Calculations on one NH3 molecule on free-standing graphene with a six-atom hole (one ring) whose 6 rim atoms are replaced by O with rev-vdW-DF2 on r2SCAN+rVV10 geometries (remark: r2SCAN+rVV10 missed its lab check on the few such cases measured) yield a physisorption energy E_phys (negative if exothermic) of -0.201 eV.